Calculations on the cubic GaNi3(111) surface (Pm-3m) (t_film = 8.1 Å) with PBE yield a density of states within about 0.2 eV of the Fermi level of 0.930 states/eV per atom, a spin polarisation near the Fermi level of -43.05 % and a largest spin moment on one atom of 0.301 μB.